Computed values

| crystal | symmetry | case | method | result |
|---|---|---|---|---|
| Ag3ClBr2 | P-3m1 | - | DFT (PBE) | a 4.083 angstrom; c-axis length 9.959 angstrom |
| Ru4GeSi3 | R3 | neutral Ru vacancy (next to 1 Ge, 6 Ru and 6 Si), 32-atom cell | DFT (PBEsol) | average outward displacement of the defect's nearest neighbors -0.058 angstrom; largest host-atom relaxation distance 0.193 angstrom |
| La3ScO6 (lanthanum scandium oxide) | R3 | - | AM05 | ΔEf -3.41 eV atom⁻¹ |
| Cu2Zn intermetallic | I4/mmm | neutral nitrogen at an interstitial site (N_i), 27-atom host supercell, chemical potentials taken from the elemental phases | DFT (PBEsol) | ΔEf 1.93 eV |